{"compound": "amorphous InGaZnO4 generated with a cooling rate of 270 K/ps", "system": "O atom (bonded to 1 In, 2 Ga and 1 Zn; 2.69 Å from the defect) at interstitial H (charge -1; as a hydroxyl; nearest metals Ga at 2.5 Å, Ga at 2.6 Å, Zn at 2.6 Å, In at 2.7 Å and Ga at 2.8 Å)", "method": "HSE06 on r²SCAN geometries", "remark": "such values missed their lab check; a learned potential made the glass; it may ionize in a larger cell; metals trap two of the electrons, and in HSE06 such forms are almost never as stable as charge +1; includes a lasting rearrangement of the glass", "¹⁷O quadrupole coupling constant (C_Q) [MHz]": -2.40}